Computed values

We ran r2SCAN+rVV10 on PdSe8Cl2 (space group Pbca, orthorhombic) and found that its principal component of the electric field gradient at the chlorine site is 16.4 ×10²¹ V/m², its quadrupole asymmetry parameter for chlorine is 0.15, its magnitude of e²qQ/h at the Cl site is 32.5 MHz and its Cl NQR frequency ν_NQR (highest line) is 16.3 MHz.
When Ni9NdSi2 (space group I41/amd, tetragonal) is calculated with r²SCAN, the principal component of the electric field gradient at the silicon site is 2.65 ×10²¹ V/m² and the quadrupole asymmetry parameter for silicon is 0.04.
When Zr3Ti (space group Pmmn) is calculated with r²SCAN, the principal component of the electric field gradient at the titanium site is 1.39 ×10²¹ V/m², the quadrupole asymmetry parameter for titanium is 0.18, the magnitude of e²qQ/h at the Ti site is 8.30 MHz and the Ti NQR frequency ν_NQR (highest line) is 1.77 MHz.
We ran r²SCAN on AlZn5Au6 (space group C2/m, monoclinic) and found that its principal component of the electric field gradient at the aluminum site is -0.27 ×10²¹ V/m², its quadrupole asymmetry parameter for aluminum is 0.80, its magnitude of e²qQ/h at the Al site is 0.968 MHz and its Al NQR frequency ν_NQR (highest line) is 0.264 MHz.
We ran r²SCAN on Co12HoB6 (space group R-3m, rhombohedral) and found that its principal component of the electric field gradient at the boron site is 0.73 ×10²¹ V/m², its quadrupole asymmetry parameter for boron is 0.67, its magnitude of e²qQ/h at the B site is 0.721 MHz and its B NQR frequency ν_NQR (highest line) is 0.386 MHz.
We ran r²SCAN on BiCoMg14 (space group P-6m2, hexagonal) and found that its principal component of the electric field gradient at the cobalt site is -2.78 ×10²¹ V/m², its quadrupole asymmetry parameter for cobalt is 0.11, its magnitude of e²qQ/h at the Co site is 28.2 MHz, its Co NQR frequency ν_NQR (highest line) is 6.04 MHz, its principal component of the electric field gradient at the bismuth site is 15.2 ×10²¹ V/m² and its quadrupole asymmetry parameter for bismuth is 0.00.
We ran r²SCAN on MnPu2N2Te2 (space group C2/m) and found that its principal component of the electric field gradient at the manganese site is -12.3 ×10²¹ V/m², its quadrupole asymmetry parameter for manganese is 0.12, its magnitude of e²qQ/h at the Mn site is 98.3 MHz, its Mn NQR frequency ν_NQR (highest line) is 29.4 MHz, its principal component of the electric field gradient at the nitrogen site is 2.07 ×10²¹ V/m² and its quadrupole asymmetry parameter for nitrogen is 0.27.
When InIr2Sr2Si (space group P4mm, tetragonal) is calculated with r²SCAN, the principal component of the electric field gradient at the indium site is -5.89 ×10²¹ V/m², the quadrupole asymmetry parameter for indium is 0.00, the magnitude of e²qQ/h at the In site is 110 MHz, the In NQR frequency ν_NQR (highest line) is 18.3 MHz, the principal component of the electric field gradient at the silicon site is 1.58 ×10²¹ V/m² and the quadrupole asymmetry parameter for silicon is 0.00.
We ran r²SCAN on IrRb3F8 (space group P63mc, hexagonal) and found that its principal component of the electric field gradient at the rubidium site is -2.19 ×10²¹ V/m², its quadrupole asymmetry parameter for rubidium is 0.09, its magnitude of e²qQ/h at the Rb site is 7.06 MHz and its Rb NQR frequency ν_NQR (highest line) is 3.54 MHz.
We ran r²SCAN on Al5Fe2Zr4 (space group P2/m, monoclinic) and found that its principal component of the electric field gradient at the iron site is 5.20 ×10²¹ V/m² and its quadrupole asymmetry parameter for iron is 0.36.
When BaAg2NiF6 (space group P21/c) is calculated with r2SCAN+U, the principal component of the electric field gradient at the silver site is -6.56 ×10²¹ V/m², the quadrupole asymmetry parameter for silver is 0.36, the principal component of the electric field gradient at the barium site is 7.23 ×10²¹ V/m², the quadrupole asymmetry parameter for barium is 0.67, the magnitude of e²qQ/h at the Ba site is 41.3 MHz and the Ba NQR frequency ν_NQR (highest line) is 22.1 MHz.
When SnCs2Sb2S6 (space group P-3, trigonal) is calculated with r2SCAN+rVV10, the principal component of the electric field gradient at the antimony site is -29.0 ×10²¹ V/m², the quadrupole asymmetry parameter for antimony is 0.00, the magnitude of e²qQ/h at the Sb site is 381 MHz, the Sb NQR frequency ν_NQR (highest line) is 114 MHz, the principal component of the electric field gradient at the sulfur site is -12.7 ×10²¹ V/m² and the quadrupole asymmetry parameter for sulfur is 0.84.